## hexagonal SiC (No. 186), Li_i at the 30° C-core Shockley partial in the basal plane, 4H polytype, Burgers vector 1/3⟨1-100⟩, line along ⟨11-20⟩, glide plane (0001), core structure: glide set, with its core atoms paired along the line, one defect per 12.3 Å of line
r²SCAN results
remark: this method missed its lab check in Si
Eb to the dislocation (Eb > 0 attractive), EF − E_VBM = 0.44 eV: 0.54 eV
Eb to the dislocation (Eb > 0 attractive), EF − E_VBM = 1.85 eV: 1.87 eV